r²SCAN predicts that trigonal Cl<sub>6</sub>Li<sub>3</sub>Y [No. 162] has a ρ<sub>calc</sub> of 2.34 g/cm^3, an E<sub>hull</sub> (compound itself excluded from the hull) of 56 meV/atom and an atomisation energy per atom of 3.90 eV/atom.